First-principles data

Crystal  Space group  System  Theory  Remark  Surface energy per unit area [J/m^2]
Mg8Bi  I4/mmm  (100) surface, 19.4 Å film  r2SCAN+SOC  doubtful: it includes the strain energy of another functional's geometry  0.74
Fe2Pd8Al  C2/m  (100) surface, 13.2 Å film  r2SCAN  -  1.86
Ba$_2$NiCu  R3m  (11-20)-oriented surface, t$_{film}$ = 8.6 Å  MACE-MPA-0 (machine-learned potential)  -  0.40
Ti$_5$Rh$_4$Pd  P4/mmm  (110)-oriented surface, t$_{film}$ = 8.2 Å  PBEsol  -  2.08
Ti$_2$NbSn  Ama2  (110)-oriented surface, t$_{film}$ = 6.4 Å  PET-OMat-S (machine-learned potential)  -  1.65
MgNi$_2$P$_2$  I4/mmm  (100)-oriented surface, t$_{film}$ = 5.7 Å  LDA  doubtful: it includes the strain energy of another functional's geometry  1.32
YCo$_2$Si$_2$  I4/mmm  (100)-oriented surface, t$_{film}$ = 3.8 Å  MACE-MPA-0 (machine-learned potential)  -  1.89
Ti$_3$TaCoAl$_5$  P4mm  (110)-oriented surface, t$_{film}$ = 4.0 Å  PET-OMat-S (machine-learned potential)  -  1.67